Computed values

When electrons as charge carriers in monoclinic Ba1 C2 (space group C2/c) is calculated with r2SCAN + spin-orbit coupling, the thermoelectric power at 300 K and a carrier density of 1e+18 cm⁻³ is -435 uV/K, the thermoelectric power at 300 K and a carrier density of 1e+19 cm⁻³ is -242 uV/K and the thermoelectric power at 300 K and a carrier density of 1e+20 cm⁻³ is -85 uV/K.
When orthorhombic Cd1 N2 Si1 (space group Pna21) is calculated with r2SCAN, the refractive index for polarisation parallel to the a-axis is 2.242, the refractive index for light polarized along the b axis is 2.326 and the refractive index for polarisation parallel to the c-axis is 2.308.
We ran HSE06 + spin-orbit coupling on rhombohedral S3 Sb2 (space group R-3m) and found that its n_i at 600 K is 3.4e+16 cm^-3 and its n_i at 900 K is 7.9e+17 cm^-3.
We ran r2SCAN on tetragonal B2 C1 Lu1 Ni2 (space group I4/mmm) and found that its maximum phonon energy is 160 meV.
When p-type transport in triclinic Bi3 O12 Sb1 W2 (space group P1) is calculated with HSE06 + spin-orbit coupling, the thermoelectric power at 900 K and a carrier density of 1e+18 cm⁻³ is 741 uV/K, the thermoelectric power at 900 K and a carrier density of 1e+19 cm⁻³ is 542 uV/K, the thermoelectric power at 900 K and a carrier density of 1e+20 cm⁻³ is 343 uV/K and the thermoelectric power at 900 K and a carrier density of 1e+21 cm⁻³ is 140 uV/K.
When monoclinic Se2 Si1 Sr2 Te2 (space group P21/m) is calculated with r2SCAN+rVV10 and r2SCAN, the position of the strongest infrared absorption band is 378 cm-1, the integrated molar absorption coefficient of the strongest IR band is 395 km/mol, the ΣI_IR is 1526 km/mol and the ω_LO,max is 419 cm-1.
We ran r2SCAN on CsCa(CO3)F (space group P-62m) and found that its heat of formation is -2.62 eV atom⁻¹.
We ran r2SCAN+U on cubic F6 Ni3 O6 Sb4 (space group I-43m) (remark: has imaginary modes; without LO-TO splitting) and found that its maximum zone-center phonon frequency (no LO-TO splitting) is 721 cm-1.
When tetragonal Ca1 Ni2 Si2 (space group I4/mmm) is calculated with r2SCAN, the r.m.s. amplitude of thermal vibration of Ca along the c-axis at T = 298 K is 0.081 Å, the rms displacement of Ca perpendicular to c at 298 K is 0.077 Å, the r.m.s. amplitude of thermal vibration of Ni along the c-axis at T = 298 K is 0.074 Å, the rms displacement of Ni perpendicular to c at 298 K is 0.082 Å, the r.m.s. amplitude of thermal vibration of Si along the c-axis at T = 298 K is 0.082 Å and the rms displacement of Si perpendicular to c at 298 K is 0.075 Å.
When trigonal Ca1 O6 Sb1 Ta1 (space group P-31c) is calculated with r2SCAN, the static k value is 13.5.
We ran r2SCAN on tetragonal Ge3 La1 Os1 (space group I4mm) and found that its superconducting transition temperature for μ* = 0.10 is 0.55 K and its superconducting transition temperature for μ* = 0.16 is 0.00 K.
We ran r2SCAN on Eu2BN2Br (space group R-3m) (remark: without LO-TO splitting) and found that its maximum zone-center phonon frequency (no LO-TO splitting) is 1730 cm-1.
We ran r2SCAN on orthorhombic S3 Tb2 (space group Pnma) (at T = 300 K) and found that its lattice thermal conductivity along the a axis is 2.9 W/mK, its LTC along the b-axis is 4.5 W/mK and its κ_lat (c axis) is 2.9 W/mK.
When orthorhombic In1 S3 Sb1 (space group Pnma) (at T = 300 K) is calculated with r2SCAN+rVV10, the lattice thermal conductivity is 1.4 W/mK, the lattice thermal conductivity κ_pure of isotopically pure material is 1.4 W/mK, the κ_L at 100 nm grain size is 1.2 W/mK, the phonon thermal diffusivity is 0.87 mm²/s, the isochoric volumetric heat capacity is 1.62 MJ/(m³ K) and the specific-heat-weighted anharmonic phonon linewidth in percent of frequency is 4.3.
We ran r2SCAN+U on rhombohedral Co2 Ge1 O4 (space group R-3m) and found that its average self-force constant of Co is 191 N/m, its average self-force constant of Ge is 506 N/m and its average self-force constant of O is 228 N/m.
When PrIr2B2 (space group Fddd) is calculated with r2SCAN, the root-mean-square displacement of praseodymium atoms along a at 298 K is 0.081 Å, the b-axis RMS displacement of Pr at 298 K is 0.079 Å, the r.m.s. amplitude of thermal vibration of Pr along the c-axis at T = 298 K is 0.106 Å, the root-mean-square displacement of iridium atoms along a at 298 K is 0.065 Å, the b-axis RMS displacement of Ir at 298 K is 0.061 Å and the r.m.s. amplitude of thermal vibration of Ir along the c-axis at T = 298 K is 0.064 Å.